GGA-PBEsol predicts that Ga4InP2As3 in Imm2 has a theoretical band gap of 0.53 eV.
r2SCAN-L gives Ga2IBr in C2/m a hole mass (harmonic mean over directions) of 0.170 m_e.
rVV10 gives ZrTiSe2Te2 in C2/m a density of states within about 0.2 eV of the Fermi level of 0.319 states/eV per atom.
HSE predicts that Gd2S3-type yttrium sesquioxide (5 GPa) has a lattice constant a of 5.903 Å, a lattice constant b of 3.281 Å, a lattice constant c of 12.73 Å, a density of 6.083 g/cm³, a mean distance to the nearest neighbour of 2.244 Å and a shortest distance from O to its first shell of neighbours of 2.207 Å. When Y2O3 (cubic, Ia-3) at ambient pressure is measured, the density is 5.03 g/cm³ (theoretical density).
r2SCAN+SOC gives U2O2Cl5 in Cmmm (remark: doubtful) a density of states within about 0.2 eV of the Fermi level of 0.561 states/eV per atom.
HSE gives ScPt6Cd in P4/mmm (remark: without LO-TO splitting) a top optical phonon of 251 cm-1.
rVV10 predicts that Co3AuAl4 intermetallic in P3m1 has an elastic constant C13 of 73.93 GPa, an elastic constant C33 of 225.3 GPa, an elastic constant C44 of 31.85 GPa, a largest spin moment on one atom of 1.361 μB, a Poisson's ratio (Hill average) of 0.362 and a longitudinal speed of sound in a polycrystal of 4.902 km/s.
r²SCAN gives MgCaPH in R-3m ((0001) in-plane biaxial strain of -1%) a hole mass (harmonic mean over directions) of 0.426 m_e, an energy relative to the unstrained cell of 1.736 meV/atom and a mean in-plane stress, positive in tension of -1.413 GPa.
PBEsol+DMFT predicts that Zr2PdMn3Al2 intermetallic in P3m1 ((10-10) in-plane biaxial strain of +1.6%) has a theoretical band gap of 0.00 eV.
LDA gives the copper mercury indium telluride CuHgInTe3 in Cm a bulk modulus of 52 GPa.
GGA-PBEsol gives KAuH3 in I4/mmm (remark: without LO-TO splitting) a top optical phonon of 1828 cm-1.
HSE gives the barium yttrium sulfide BaY2S2 in I4/mmm a theoretical band gap of 0.00 eV.
vdW-DF3-opt2 gives Zr8In4Cd3Ga intermetallic in I4/mmm (remark: doubtful: it includes the strain energy of another functional's geometry) an energy of formation of -0.30 eV/atom.
HSE gives PtCuGaZn intermetallic in F-43m an energy of formation of -0.48 eV/atom.
r²SCAN predicts that TiPt8 intermetallic in I4/mmm ([110] axis strained uniaxially by -1%) has a mean transverse strain of 0.391 %.
rVV10 gives C16Co2F24Se8 in P-1 (using the C16Co2F24S8 cell parameters) a theoretical band gap of 0.00 eV.
GGA-PBEsol gives a 2D form of magnesium diiodide (MgI2) an electron affinity of 2.77 eV.
HSE06+D3 gives the zirconium platinum sulfide ZrPt2S6 in C2/m ([010] axis strained uniaxially by -1%) a lattice constant a of 13.40 Å, a lattice constant b of 3.530 Å, a lattice constant c of 8.016 Å, a density of 6.143 g/cm³, a mean distance to the nearest neighbour of 2.396 Å and a shortest distance from S to its first shell of neighbours of 2.345 Å.
HSE12s predicts that MnIrCoGe in F-43m (remark: without LO-TO splitting) has a top optical phonon of 255 cm-1.
HSE predicts that Sc2Ge2O5 in P-3m1 has an onset of strong absorption (10 per μm) of 1.701 eV, a reflectance at 589 nm of 21.88 %, a refractive index at 589 nm of 2.666, an extinction coefficient at 589 nm of 0.460, a refractive index at 193 nm of 2.511 and an extinction coefficient at 193 nm of 1.995.
MACE-MPA-0 (machine-learned potential) predicts that SnGe11Si2 in R3m (4 GPa) has a volume of 22.5 Å³/atom.
mBEEF predicts that LuTeSe2O in P4/nmm has a theoretical band gap of 0.00 eV.
r²SCAN predicts that Hf4TeSe3 in C2 ((010) in-plane biaxial strain of -1.6%) has a longest distance from Se to its first shell of neighbours of 2.778 Å and a strain normal to the (010) plane of 1.473 %.
TPSS predicts that the lead titanium oxide Pb2TiO4 in I4/mmm (12 GPa) has a theoretical band gap of 1.09 eV.
MS-B86bl predicts that Ba3TaTi2O9 in P-3m1 has a density of states within about 0.4 eV of the Fermi level of 0.218 states/eV per atom.
r²SCAN predicts that Pb4STe3 in R-3m (R3m-type order, 12% pairs of dissimilar atoms) has an energy relative to the R-3m order of 0.725 meV/atom.
GGA-PBEsol gives Sc2S2Te in Immm (under biaxial strain of +3% in the (001) plane, other dimensions fixed) a hole mass (harmonic mean over directions) of 0.278 m_e, an energy relative to the unstrained cell of 18.99 meV/atom and a mean in-plane stress, positive in tension of 4.142 GPa.
WC predicts that Nb4C3P in R-3m has a theoretical band gap of 0.00 eV.
HSEsol gives the lutetium zirconium silicide LuZrSi2 in Amm2 (remark: doubtful: differences from other cells or methods may come from unequal k-meshes, smearings or other settings) a density of states within about 0.2 eV of the Fermi level of 0.322 states/eV per atom.
HSE06+BSE gives the cesium silver carbide CsAgC2 in P4_2/mmc a median energy of the optical transitions of 5.787 eV.
r²SCAN predicts that TiV2C2 in Immm has an energy of formation of -0.78 eV/atom.
OFR2 predicts that SiCl2F3At in Cmce (0.5 GPa) has a theoretical band gap of 2.01 eV.